Calculated properties

HSE06 on r2SCAN geometries gives an O atom (bonded to 3 In and 1 Ga; 3.69 Å from the defect) at interstitial H (charge +1; as a hydroxyl; nearest metals Ga at 2.5 Å, In at 2.6 Å, In at 2.7 Å, In at 2.9 Å and Ga at 2.9 Å) in amorphous InGaZnO4 (remark: such values missed their lab check; a learned potential made the glass; includes a lasting rearrangement of the glass) a nuclear quadrupole coupling constant C_Q of ¹⁷O of 2.78 MHz.